Computed values

compound & case & functional & remark & result \\
\hline
amorphous Al2O3 surface at a coverage of 7.2 OH per nm² & Cl atom (bonded to Si; accepting an H bond from O) of intact adsorbed SiH2Cl2, surface coverage 0.90 nm⁻² & PBEsol ΔSCF on r2SCAN+rVV10 geometries & its lab check passed, but had no case like this; one small patch, and a learned potential made the glass; the surface is metastable, as it has a lower form; a bond of the surface opens & EB(Cl 2p3/2) (adsorbate-free surface E_vac = 0, calibrated to one experimental line) 204.80 eV \\
bare, unpassivated (110) RuAl & Cl atom (bonded to Nb, and to Ru of the surface; one of 4 alike) of intact adsorbed NbCl5, surface coverage 1.00 nm⁻² & RPBE ΔSCF on r2SCAN+rVV10 geometries & its lab check passed, but had no case like this; at best metastable, as a reacted form is lower & binding energy Eb of the chlorine 2p3/2 level with respect to the Fermi energy after calibration to one experimental line 198.60 eV \\
amorphous SiO2 with 4.1 Si-CH3 per nm² & Cl atom (in Cl3Zr; bonded to Zr; one of 3 alike) of reacted ZrCl4 (split into Cl3Zr (on O) and Cl (on Si)), coverage 0.69 per nm² & HSE06 ΔSCF on r2SCAN+rVV10 geometries & its lab check passed, but had no case like this; one small patch, and a learned potential made the glass; other products may be lower & EB(Cl 2p3/2) (adsorbate-free surface E_vac = 0, calibrated to one experimental line) 204.57 eV \\
bare TiO2 rutile (110) surface & Cl atom (in Cl3Hf; bonded to Hf, and to Ti of the surface; one of 2 alike) of the adsorbed product of the step HfCl4 → HfCl3* + Cl*, surface coverage 0.87 nm⁻² & HSE06 ΔSCF on r2SCAN+rVV10 geometries & its lab check passed, but had no case like this; the product may have lower forms & EB(Cl 2p3/2) (adsorbate-free surface E_vac = 0, calibrated to one experimental line) 204.44 eV \\
adsorbate-free W (110) facet & Cl atom (bonded to 3 W of the surface) of the adsorbed product of the step MoOCl4 → MoOCl3* + Cl*, surface coverage 0.88 nm⁻² & PBEsol ΔSCF on r2SCAN+rVV10 geometries & its lab check passed, but had no case like this; not fully relaxed in its magnetic state; the product may have lower forms & binding energy Eb of the chlorine 2p3/2 level with respect to the Fermi energy after calibration to one experimental line 199.63 eV \\
hydroxyl-covered hexagonal La2O3(0001) bearing 10.0 OH groups per square nanometer & Cl atom (in ClMoO2; bonded to Mo) of the adsorbed product of the step O-H* + MoO2Cl2 → O-MoO2Cl* + HCl, surface coverage 0.83 nm⁻² & HSE06 ΔSCF on r2SCAN+rVV10 geometries & its lab check passed, but had no case like this; one of several forms of this termination; the surface is metastable, as it has a lower form; the product may have lower forms; a little less sure, as it converged slowly & EB(Cl 2p3/2) (adsorbate-free surface E_vac = 0, calibrated to one experimental line) 202.41 eV \\
β-Si3N4(10-10) (4.5 NH2/nm², 4.5 NH/nm²) & Cl atom (bonded to Hf; one of 4 alike) of intact adsorbed HfCl4, surface coverage 0.76 nm⁻² & HSE06 ΔSCF on r2SCAN+rVV10 geometries & its lab check passed, but had no case like this & EB(Cl 2p3/2) (adsorbate-free surface E_vac = 0, calibrated to one experimental line) 202.62 eV \\
Mo(110) with one threefold-site O atom per two top-layer Mo atoms (2×1 periodicity) & Cl atom (in CH3AlCl; bonded to Al, and to Mo of the surface) of reacted AlMe2Cl (split into CH3AlCl (on Mo and O) and CH3 (on Mo)), surface coverage 0.89 nm⁻² & PBEsol ΔSCF on r2SCAN+rVV10 geometries & its lab check passed, but had no case like this; other products may be lower & binding energy Eb of the chlorine 2p3/2 level with respect to the Fermi energy after calibration to one experimental line 199.31 eV \\
adsorbate-free Rh (111) facet & Cl atom (in AlCl2; bonded to Al) of the adsorbed product of the step AlCl3 → AlCl2* + Cl*, surface coverage 1.01 nm⁻² & r2SCAN ΔSCF on r2SCAN+rVV10 geometries & its lab check passed, but had no case like this; the product may have lower forms & binding energy Eb of the chlorine 2p3/2 level with respect to the Fermi energy after calibration to one experimental line 198.33 eV \\
adsorbate-free Ru (0001) facet & Cl atom (bonded to 3 Ru of the surface; one of 2 alike) of the adsorbed product of the step WCl4* → WCl3* + Cl* (earlier: WCl5 dissociates at its bond to Cl), surface coverage 0.99 nm⁻² & PBEsol ΔSCF on r2SCAN+rVV10 geometries & its lab check passed, but had no case like this; the product may have lower forms & binding energy Eb of the chlorine 2p3/2 level with respect to the Fermi energy after calibration to one experimental line 198.98 eV \\
bare, unpassivated (10-10) AlN & Cl atom (bonded to Al) of intact adsorbed AlCl3, surface coverage 1.08 nm⁻² & r2SCAN ΔSCF on r2SCAN+rVV10 geometries & its lab check passed, but had no case like this; at best metastable, as a reacted form is lower & EB(Cl 2p3/2) (adsorbate-free surface E_vac = 0, calibrated to one experimental line) 204.66 eV \\
hydroxyl-terminated bixbyite Y2O3(111) with 3.1 bridging OH groups per square nanometer & Cl atom (in Cl3Hf; bonded to Hf, and to Y of the surface) of the adsorbed product of the step O-H* + HfCl4 → O-HfCl3* + HCl, surface coverage 0.52 nm⁻² & HSE06 ΔSCF on r2SCAN+rVV10 geometries & its lab check passed, but had no case like this; the product may have lower forms & EB(Cl 2p3/2) (adsorbate-free surface E_vac = 0, calibrated to one experimental line) 202.82 eV \\
Si(100)-(2×1) with every dimer capped by one NH2 and one H, the NH2 groups aligned on one side of the row & Cl atom (bonded to Si; one of 2 alike) of intact adsorbed SiHCl3, surface coverage 0.85 nm⁻² & PBEsol ΔSCF on r2SCAN+rVV10 geometries & its lab check passed, but had no case like this & EB(Cl 2p3/2) (adsorbate-free surface E_vac = 0, calibrated to one experimental line) 203.77 eV \\
bare Ir(111) & Cl atom (bonded to 3 Ir of the surface) of reacted GeCl4 (split into Cl3Ge (on Ir) and Cl (on Ir)), coverage 0.98 per nm² & r2SCAN ΔSCF on r2SCAN+rVV10 geometries & its lab check passed, but had no case like this; other products may be lower & binding energy Eb of the chlorine 2p3/2 level with respect to the Fermi energy after calibration to one experimental line 198.76 eV \\
bare a-InGaZnO4 & Cl atom (in BCl2; bonded to B) of reacted BCl3 (split into BCl2 (on O and Zn) and Cl (on Ga)), surface coverage 0.86 nm⁻² & HSE06 ΔSCF on r2SCAN+rVV10 geometries & its lab check passed, but had no case like this; one small patch, and a learned potential made the glass; other products may be lower & EB(Cl 2p3/2) (adsorbate-free surface E_vac = 0, calibrated to one experimental line) 205.96 eV \\
bare (010) surface of NiSi (space group Pnma, b < a and b < c) & Cl atom (bonded to Si of the surface) of reacted MoCl5 (split into Cl4Mo (on Ni and Si) and Cl (on Si)), surface coverage 0.89 nm⁻² & r2SCAN ΔSCF on r2SCAN+rVV10 geometries & its lab check passed, but had no case like this; the thin slab distorts; the surface is metastable, as it has a lower form; other products may be lower & binding energy Eb of the chlorine 2p3/2 level with respect to the Fermi energy after calibration to one experimental line 198.46 eV \\